compound	symmetry	functional	ΔEf [eV per atom]
Y2CSe	R3m	r2SCAN meta-GGA	-1.39
Pd2V	Immm	rMS-RPBEl	-0.34